Within PET-MAD-S 1.6 (machine-learned potential), Ra2AsI (No. 166) (uniaxial strain ε = -3% along [11-20]) is found to have a strain-induced change in total energy of 3.257 meV per atom and a uniaxial stress (+ tensile, − compressive) of -0.652 GPa.
the sodium lithium actinium phosphide NaLi2AcP2 (No. 164) (ε_biax = -4.5% in the (0001) plane) was studied in DFT-r2SCAN, where its strain-induced change in total energy equals 35.09 meV per atom and its mean in-plane stress σ_∥ (positive = tensile) equals -6.536 GPa.